crystal; case; theory; remark; Eup − E_down per unit area [J m-2]
polar o-phase (Pca21) Hf0.5Zr0.5O2 (111) layer between two grounded Rh (111) contacts; 6 cation planes thick, ordered alloy, fcc Rh strained to fit the film, abrupt single-domain model, polarization counted from cubic fluorite, with 1/2 O added for each outermost cation at its top interface; PBEsol with a finer k-mesh on r²SCAN+rVV10 geometries; not checked against measurements; -0.40
short-circuited metal-insulator-metal stack (metal: Mo(110), insulator: wurtzite Al0.67Sc0.33N(0001)); 8 cation planes thick, ordered alloy with zigzag chains of the rarer cation, bcc Mo strained to fit the film, abrupt single-domain model, with Ru in place of the metal of the electrode's first plane at its top interface; PBEsol with a finer k-mesh on r²SCAN+rVV10 geometries; "not checked against measurements; an electrode reconstructed"; -0.77
short-circuited capacitor of tetragonal P4mm PbZr0.5Ti0.5O3(001) with TiC(001) electrodes; 16 cation planes thick, ending in (Zr,Ti)O2 below and PbO above, ordered alloy, rock-salt TiC strained to fit the film, abrupt single-domain model; PBEsol with a finer k-mesh on r²SCAN+rVV10 geometries; "not checked against measurements; the electrode is strained by up to 7.7%"; 0.40